Simulation summary

* C$_2$HF$_3$⁻ formation by electron attachment to gas-phase CHF$_2$CF$_2$ with loss of a neutral fluorine atom, parent molecule: 1,1,2,2-tetrafluoroethyl radical: ωB97M-V//ωB97X-D3(BJ) (remark: not checked against measurements) thermochemical threshold energy at 0 K 3.13 eV
* bare TiN(100), reaction WF6 → WF5* + F* at a full inhibitor layer of butanethiol (bound by BuSH → C4H9S* + ½ H2; 5.6 per nm²), 1.78 nm² cell: r2SCAN+rVV10 (remark: an unconfirmed saddle; other bonds change too; the inhibitors move aside, over an unknown barrier; the reference layer relaxed to a lower form) reacting W-F distance at the transition state 2.03 Å, reacting W-N distance at the transition state 2.34 Å, reacting F-Ti distance at the transition state 2.39 Å
* gas-phase electron-impact dissociative ionization ClNO$_2$ + e⁻ → ClNO⁺ (weakly bound complex) + O + 2e⁻: r2SCAN-D4//ωB97X-D3(BJ) (remark: not checked against measurements) thermochemical threshold energy at 0 K 14.11 eV
* amorphous SiOₓ with x = 1.75 (modelled as Si40O70), reaction Si-O + NH3 → Si-NH2 + H-O of one molecule with one Si-O bond, at the bond with the lowest transition state found: PBE0-D3(BJ) on r2SCAN+rVV10 geometries (remark: barely checked against measurements; the glass is a bond-switching model; probably about 0.2 eV too low, to judge by coupled cluster on molecules) activation barrier (from the molecule's lowest state beside the bond) 1.00 eV
* surface-fluorinated β-Ga$_2$O$_3$(010), 11.6 F nm⁻², ligand transfer F* + TiCl4 → Cl* + TiFCl3, which hands Cl to a top Ga atom (originally bonded to 3 F and 2 O; already with 1 Cl in place of as many F), cell area 1.37 nm²: r2SCAN+rVV10 (remark: not checked against measurements; the surface is metastable, as it has a lower form) adsorption energy before reaction (negative if bound) -1.26 eV, reaction energy (from the separated reactants to the adsorbed products, before desorption) -1.42 eV
* [SbCl$_2$(OH)$_4$]⁻(aq), octahedral structure, 2S + 1 = 1: ωB97M-V/SMD//B3LYP-D4 with 12 explicit outer waters total intrinsic atomic orbital charge on the outer waters -0.23 e
* +2 charged peroxide defect (self-trapped holes) in amorphous indium gallium zinc oxide (In:Ga:Zn = 4:1:1), on atoms within a few Å of an O site at the top of the valence band, originally bonded to Zn at 2.01 Å, Zn at 2.02 Å, In at 2.13 Å, In at 2.27 Å: HSE06 (remark: a learned potential made the glass; not checked against measurements, and a related check on crystals missed; one site in one model) transition level below conduction band (+2/0) 1.08 eV, transition level above valence band (+2/0) 1.02 eV
* gaseous SiH3Me, name: methylsilane: ωB97X-D3(BJ) zero-point energy 1.672 eV, lowest harmonic wavenumber 201 cm-1, highest harmonic wavenumber 3149 cm-1
* InGaZnO$_4$ (indium gallium zinc oxide) (P2/m, monoclinic), W replacing In complexed with a Zn-on-Ga antisite, Ga and Zn arranged in rows, +2 charge state, 6-fold oxygen-coordinated In site, bond lengths 2.15 to 2.21 Å: r2SCAN Bader charge of Zn (one atom 4.1 Å from the defect's centre) 1.34 e, Bader charge of Ga (one atom 4.6 Å from the defect's centre) 1.94 e, Bader charge of Zn (one atom 4.7 Å from the defect's centre) 1.34 e
* clean W(110) surface, Xe atom (bonded to W of the surface) of reacted XeF2 (split into Xe (on W) and 2 × F (on W)), θ = 0.88 nm⁻²: PBEsol ΔSCF on r2SCAN+rVV10 geometries (remark: not checked against measurements; other products may be lower) core-level Xe 3d5/2 binding-energy shift (relative to Xe bonded to 2 F in gaseous XeF2, after adding the adsorbate-free surface's work function) -4.45 eV
* Ni(CH2CHCH2)Cp adsorbed on Ni/Si-terminated NiSi(010) (axes b < a < c): RPBE//rev-vdW-DF2 (remark: the same calculation in rev-vdW-DF2 missed its lab check) formation energy (against Ni(CH2CHCH2)Cp(g)) -0.65 eV, formation energy (against Ni(s), CH4(g) and H2(g)) 9.98 eV
* isolated neutral Se–Kr diatomic system, lowest state found, E(AB) − E(A) − E(B): scalar-relativistic MP2 (remark: not checked against measurements) interaction energy (2 Å apart) 2.842 eV, interaction energy (2.2 Å apart) 1.605 eV, interaction energy (2.4 Å apart) 1.229 eV, interaction energy (2.6 Å apart) 0.777 eV, interaction energy (2.8 Å apart) 0.381 eV, interaction energy (3 Å apart) 0.173 eV
* clean GaN (10$\bar{1}$0), reaction Ga(CH3)3(g) → Ga(CH3)2* + CH3* (dissociative adsorption; Ga(CH3)2 goes to the N atom and CH3 to the Ga atom) at two top atoms that surface each other across a trough (bare Ga and bare N), surface supercell of 1.32 nm²: RPBE//r2SCAN+rVV10 (remark: r2SCAN+rVV10 missed its lab check on barriers) activation barrier (from the adsorbed state) 0.01 eV, transition-state energy (relative to the separated reactants) -0.14 eV, reverse barrier 0.52 eV
* Si$_{27}$C$_{18}$O$_{45}$H$_{54}$ supercell representing low-k OSG (SiCOH) with 2 terminal methyls per 3 Si, one triplet O2 molecule, bottleneck of one cell, d(center–nearest atom) = 1.84 Å in the unperturbed host, guest–host d$_{min}$ = 2.23 Å for O···H: rev-vdW-DF2 on r2SCAN+rVV10 geometries (remark: not checked against measurements; the glass is a bond-switching model; the search can miss sites where the gas takes an electron or reacts) barrier to permeation (highest point of the easiest path through the glass, relative to the free gas) 0.41 eV, barrier to diffusion (highest point of the easiest path through the glass, relative to the lowest site) 0.58 eV
* OH-terminated amorphous SiO$_2$ (4.1 OH nm⁻²), reaction [C4H10O3P]* + Ru(dmbd)(CO)3 → [C4H10O3P]Ru(dmbd)(CO)2* + CO (Ru(dmbd)(CO)3 = tricarbonyl(2,3-dimethylbutadiene)ruthenium) at a full inhibitor layer of butylphosphonic acid (bound by BuPO3H2 + OH* → PC4H10O3* + H2O; 3.4 per nm²), supercell area of 1.45 nm²: r2SCAN+rVV10 (remark: an unconfirmed saddle; one patch of a glass that a learned potential made; the slab has a lower form) reacting Ru-O distance at the transition state 2.64 Å, reacting Ru-C distance at the transition state 2.64 Å
* an extra Ru atom in amorphous Ta3N5, charge +3, mean over cells' lowest sites: r2SCAN (remark: a learned potential made the glass) Bader charge of Ru 1.17 e, net spin moment 1 μB
* Mn at the bcc Mo Σ19 (116)[1$\bar{1}$0] symmetric tilt boundary, Γ = 1/0.61 atoms/nm²: r2SCAN (remark: this method missed its lab check) segregation energy from a substitutional site in bulk Mo (negative if bound) (most stable site) -0.77 eV
* the gas-phase dissociative ionization e⁻ + SbH2(tBu) → SbH(tBu) + H⁺ + 2 e⁻: r2SCAN-D4//ωB97X-D3(BJ) (remark: not checked against measurements) thermochemical threshold energy at 0 K 16.35 eV
* substitutional defect Ti_Se in an unsupported 2H-MoSe$_2$ sheet one monolayer thick: dielectric-dependent range-separated hybrid r2SCAN most stable charge with Fermi level in mid gap 0.00 e, highest stable charge 1 e, lowest stable charge -1 e
* strained Si$_{0.75}$Ge$_{0.25}$(001)-(2×1):H, lattice-matched in plane to Si (−1.0%), with the reaction site excluded from the H coverage, reaction Cl* + H* → HCl(g) (recombinative desorption) at the two atoms of one dimer (Ge-Cl and Ge-H), surface supercell of 2.36 nm²: transition-state theory on rev-vdW-DF2//r2SCAN+rVV10 (remark: r2SCAN+rVV10 missed its lab check on barriers; one random arrangement of the alloy; the products lie above the transition state) log10 of the rate constant of crossing the barrier in s⁻¹ (400 °C) 1.7, log10 of the rate constant of crossing the barrier in s⁻¹ (600 °C) 4.3, log10 of the rate constant of crossing the barrier in s⁻¹ (800 °C) 6.0, log10 of the rate constant of crossing the barrier in s⁻¹ (1000 °C) 7.2
* second intermediate in the aqueous cleavage of the Si-N bond of Si(NH2)2F-NHSiH3 (a cluster model of silicon nitride) by water (helped by F⁻), 3 further explicit waters, etchant at 1 mol/L, associative path; at this point: adduct: ωB97M-V/SMD//B3LYP-D4 Si-N Wiberg bond order (bond to the leaving group) 0.74, intrinsic atomic orbital charge on the central Si 1.80 e, intrinsic atomic orbital charge on the leaving N -1.19 e, Si-O Wiberg bond order (new bond) 0.74
* In-Ga-Zn oxide (amorphous, 1:3:2 metal atomic ratio), O atom (bonded to 3 Ga; 3.93 Å from the defect) at interstitial H (charge +1; as a hydroxyl; nearest metals Zn at 2.5 Å, In at 2.5 Å, Ga at 2.5 Å, Zn at 2.6 Å and In at 2.7 Å): HSE06 on r2SCAN geometries (remark: such values missed their lab check; a learned potential made the glass) quadrupole coupling C_Q of ¹⁷O 5.48 MHz
* sinoite (disilicon dinitride oxide), H replacing O: HSE06 distance from the H atom to its nearest neighbour, Si (charge +1) 1.70 Å, displacement of the H atom from the lattice site (charge +1) 0.17 Å, distance from the H atom to its nearest neighbour, Si (charge -1) 1.56 Å, displacement of the H atom from the lattice site (charge -1) 1.57 Å
* near-interface V_O, monoclinic HfO$_2$(001) on amorphous SiO$_2$, 5.9 Å into the monoclinic HfO2 from interface 1, total charge +1, reaction: H in the O vacancy → the vacancy + H on a nearby anion: r2SCAN + harmonic transition-state theory (remark: one path at one site in one model; a doubtful saddle; no saddle lies above both ends; only H's modes are counted; no tunnelling; not checked against measurements) kinetic isotope effect on the forward rate, hydrogen over deuterium (at 125 °C) 0.7, kinetic isotope effect on the forward rate, hydrogen over deuterium (at 400 °C) 0.8